Simulation summary

Task: estimate the DFT (PBE) result for HgSb4 (mercury antimonide) in P2_1/c.
Answer: shortest distance between two atoms 2.804 Å

Task: estimate the DFT (PBE) result for ordered In0.75Al0.25P in Cm.
Answer: shortest distance between two atoms 2.382 Å

Task: estimate the DFT (PBE) result for ordered In0.75Ga0.25Sb in Cm.
Answer: shortest distance between two atoms 2.701 Å

Q: What does DFT (PBEsol) give for ordered Zr0.5Ti0.5O2 in C2/m?
A: The shortest distance between two atoms is 1.755 Å.

Q: What does DFT (PBE) give for HfNbN2 (hafnium niobium nitride) in C2/m?
A: The shortest distance between two atoms is 2.218 Å.

Task: estimate the DFT (PBEsol) result for ordered Hf0.5Zr0.5O2 in P2_1/m.
Answer: shortest distance between two atoms 2.057 Å

Task: estimate the DFT (PBE) result for β-AlGaO3.
Answer: shortest distance between two atoms 1.853 Å

Q: What does DFT (PBEsol) give for CuNiS2Se2 in P2/m?
A: The shortest distance between two atoms is 2.093 Å.

Q: What does DFT (PBE) give for K2MgMnF6 in C2/m?
A: The shortest distance between two atoms is 2.003 Å.

Task: estimate the DFT (PBEsol) result for the (110) surface of Co2FeAl in Fm-3m (4.0 Å film) (remark: doubtful).
Answer: shortest distance between two atoms 2.318 Å

Q: What does DFT (PBE) give for ordered PtGe0.5Si0.5 in P2_1/m?
A: The shortest distance between two atoms is 2.417 Å.

Q: What does DFT (PBE) give for η2-AlCu?
A: The shortest distance between two atoms is 2.410 Å.